We ran r2SCAN+U on NiSrSi₂O₆ (space group No. 87) and found that its mass density is 3.70 g cm⁻³.
When B2SeS (space group R-3m) is calculated with HSE06, the theoretical VBM–CBM gap is 2.6 eV.
We ran r2SCAN+U on MgNi2O4 (space group Imma) and found that its V/N is 10 A^3/atom.
We ran HSE06 on ThSe₂ (thorium(IV) selenide) (space group No. 62) and found that its theoretical VBM–CBM gap is 1.2 eV.